Calculations on rock-salt VN in No. 225 with GFN1-xTB (tight binding) yield a polycrystalline longitudinal sound velocity of 5.836 km s⁻¹, an isotropic aggregate V_S of 2.682 km s⁻¹ and a Debye temperature Θ_D from the average sound velocity of 443.9 K. In experiments on it, the Debye temperature is 420 K (calorimetric).
Calculations on L12 AuAg3 in Pm-3m with r2SCAN yield a near-Fermi-level density of states (DOS, window half-width ≈ 0.2 eV) of 0.258 states/eV per atom.
With PBE, we obtain for pyrargyrite Ag3SbS3 a CBM effective mass of 0.43 m0.
With LAK, we obtain for LaLu2AlO6 in P3m1 (on the lattice of LaLu2ScO6) a calculated E_gap of 3.40 eV.